DFT results

Calculations on a neutral O vacancy (V_O) (site 3 of 4) in Li₄SiO₄ (P1̄, triclinic) (54-atom supercell, elemental reference states) with r2SCAN+D3(BJ) (remark: doubtful: it includes the strain energy of another functional's geometry) yield a formation enthalpy of 6.67 eV.